Calculated properties

r²SCAN with HSE06 band edges gives interstitial Mg in ZrSiO4 (space group I41/amd) (in the growth that favours it most, with chemical potentials relative to the elements of -1.48 eV for Mg) (remark: a lower state may be missing; not checked against measurements) a formation energy with Fermi level at valence band top (charge +2) of -5.48 eV, a formation energy with Fermi level at valence band top (charge +1) of -0.19 eV, a formation energy with Fermi level at valence band top (charge 0) of 5.14 eV and a formation energy with Fermi level in mid gap of 0.97 eV. r²SCAN+rVV10 with HSE06 band edges + a polaron self-interaction correction gives potassium incorporated on the zinc sublattice in MgZnSe2 (space group #115) (ordered alloy, under the most favorable growth conditions for the defect, Δμ_K = -2.2 eV and Δμ_Zn = -1.53 eV relative to the elemental phases) (remark: not converged with the cell's size; not checked against measurements) a formation energy with Fermi level at valence band top (charge 0) of 2.03 eV. r²SCAN with HSE06 band edges gives P on O's site in beta-Ga2O3 (space group C2/m) (on the 4i site with 3 Ga neighbours at a mean 1.87 Å, in the growth that favours it most, with chemical potentials relative to the elements of -0.64 eV for P and -3.21 eV for O) (remark: an unsure finite-size correction; not checked against measurements) a formation energy with Fermi level at valence band top (charge +7) of -10.20 eV, a formation energy with Fermi level at valence band top (charge +6) of -8.82 eV, a formation energy with Fermi level at valence band top (charge +5) of -8.54 eV and a formation energy with Fermi level in mid gap of 1.94 eV. r²SCAN+rVV10 with HSE06 band edges predicts that Ga on Sb's site in stibnite Sb2S3 (space group Pnma) (on the 4c site with 5 S neighbours at a mean 2.70 Å, in the growth that favours it most, with chemical potentials relative to the elements of -1.25 eV for Ga and 0 eV for Sb) (remark: not checked against measurements) has a formation energy with Fermi level at valence band top (charge 0) of 0.78 eV and a formation energy with Fermi level in mid gap of 0.78 eV. r²SCAN with HSE06 band edges gives Sr on Sc's site in cubic Sc2O3 (space group Ia-3) (on the 8a site with 6 O neighbours at a mean 2.12 Å, in the growth that favours it most, with chemical potentials relative to the elements of -5.11 eV for Sr and -8.01 eV for Sc) (remark: a lower state may be missing; not checked against measurements) a formation energy with Fermi level at valence band top (charge -1) of 3.60 eV and a formation energy with Fermi level in mid gap of 0.76 eV. r²SCAN with HSE06 band edges + a polaron self-interaction correction gives a K_{Sn} center in tetragonal dizinc stannate (space group P4122, No. 91) (optimal growth conditions for doping, K at -2.36 eV and Sn at -3.41 eV on a chemical-potential scale where the pure elements are 0) (remark: not converged with the cell's size; not checked against measurements) a formation energy with Fermi level at valence band top (charge -2) of 9.70 eV. r²SCAN with HSE06 band edges predicts that Ir on Zn's site in MgZn3Se4 (space group P-43m) (an ordered alloy, in the growth that favours it most, with chemical potentials relative to the elements of 0 eV for Ir and -1.08 eV for Zn) (remark: not checked against measurements) has a formation energy with Fermi level at valence band top (charge +2) of 1.23 eV, a formation energy with Fermi level at valence band top (charge +1) of 1.63 eV, a formation energy with Fermi level at valence band top (charge 0) of 2.54 eV, a formation energy with Fermi level at valence band top (charge -1) of 4.88 eV, a formation energy with Fermi level at valence band top (charge -2) of 7.55 eV and a formation energy with Fermi level at valence band top (charge -3) of 10.90 eV. r²SCAN with HSE06 band edges predicts that a W_{Zn} center in orthorhombic MgZnO2 (space group Pmc21, No. 26) (ordered alloy, under the most favorable growth conditions for the defect, Δμ_W = -0.14 eV and Δμ_Zn = 0 eV relative to the elemental phases) (remark: the host itself is unstable; the chemical potentials are unsure; not checked against measurements) has a formation energy with Fermi level at valence band top (charge +2) of -3.12 eV, a formation energy with Fermi level at valence band top (charge +1) of 0.56 eV and a formation energy with Fermi level at valence band top (charge 0) of 4.30 eV. r²SCAN with HSE06 band edges gives Fe on Al's site in Ga7AlAs8 (space group F-43m) (an ordered alloy, in the growth that favours it most, with chemical potentials relative to the elements of -0.04 eV for Fe and -1.07 eV for Al) (remark: not checked against measurements) a formation energy with Fermi level at valence band top (charge 0) of 0.92 eV, a formation energy with Fermi level at valence band top (charge -1) of 1.64 eV, a formation energy with Fermi level at valence band top (charge -2) of 3.27 eV and a formation energy with Fermi level in mid gap of 0.90 eV. r²SCAN with HSE06 band edges predicts that a Fe_{i} center in LiNbO3-type lithium metatantalate (at the chemical-potential limit giving the lowest formation energy, Δμ(Fe) = 0 eV (elemental reference)) (remark: a lower state may be missing; not checked against measurements) has a formation energy with Fermi level at valence band top (charge +4) of -10.11 eV, a formation energy with Fermi level at valence band top (charge 0) of 3.64 eV, a formation energy with Fermi level at valence band top (charge -1) of 8.94 eV and a formation energy with Fermi level at valence band top (charge -2) of 14.04 eV. r²SCAN with HSE06 band edges predicts that a Gd_{Te} center in alpha-tellurium(IV) oxide (space group P41212, No. 92) (optimal growth conditions for doping, Gd at -8.8 eV and Te at -0.97 eV on a chemical-potential scale where the pure elements are 0) (remark: not converged with the cell's size; the guest's 4f shell is frozen; not checked against measurements) has a formation energy with Fermi level at valence band top (charge +2) of 0.23 eV, a formation energy with Fermi level at valence band top (charge +1) of 1.01 eV, a formation energy with Fermi level at valence band top (charge -1) of 3.01 eV and a formation energy with Fermi level in mid gap of 0.93 eV. r²SCAN+rVV10 with HSE06 band edges predicts that a vanadium-for-Mo substitution in 2H-molybdenum(IV) telluride (space group P63/mmc, No. 194) (optimal growth conditions for doping, V at -0.95 eV and Mo at -0.2 eV on a chemical-potential scale where the pure elements are 0) (remark: not checked against measurements) has a formation energy with Fermi level at valence band top (charge 0) of 0.82 eV, a formation energy with Fermi level at valence band top (charge -1) of 1.17 eV and a formation energy with Fermi level in mid gap of 0.58 eV. HSE06 predicts that a Sn_{Te} center in tellurantimony (diantimony tritelluride) (Wyckoff 6c, CN = 3 (Sb), d_avg = 3.00 Å, μ_i = μ_i(elemental phase)) (remark: an unsure finite-size correction; a lower state may be missing; not checked against measurements) has a formation energy with Fermi level at valence band top (charge 0) of 0.97 eV. r²SCAN with HSE06 band edges predicts that a Pd_{Al} center in luzonite Ga3AlAs4 (space group P-43m, No. 215) (ordered alloy, under the most favorable growth conditions for the defect, Δμ_Pd = -0.75 eV and Δμ_Al = -1.11 eV relative to the elemental phases) (remark: not checked against measurements) has a formation energy with Fermi level at valence band top (charge +2) of 1.79 eV, a formation energy with Fermi level at valence band top (charge +1) of 1.81 eV, a formation energy with Fermi level at valence band top (charge 0) of 2.11 eV, a formation energy with Fermi level at valence band top (charge -1) of 2.85 eV, a formation energy with Fermi level at valence band top (charge -2) of 4.11 eV and a formation energy with Fermi level at valence band top (charge -3) of 5.82 eV. HSE06 predicts that a Rh_{Y} center in trigonal yttrium oxide fluoride (each chemical potential set to the energy per atom of the pure element) (remark: a hybrid suits this metal reservoir poorly; not checked against measurements) has a formation energy with Fermi level at valence band top (charge -1) of 12.54 eV, a formation energy with Fermi level at valence band top (charge -2) of 16.28 eV, a formation energy with Fermi level at valence band top (charge -3) of 22.10 eV and a formation energy with Fermi level at valence band top (charge -4) of 28.13 eV. r²SCAN+rVV10 with HSE06 band edges gives an As_{i} center in cubic Mg3CdTe4 (space group P-43m, No. 215) (ordered phase of the alloy, optimal growth conditions for incorporation, As chemical potential 0 eV relative to its elemental reference) (remark: a lower state may be missing; an unsure finite-size correction; not checked against measurements) a formation energy with Fermi level at valence band top (charge +4) of 1.00 eV.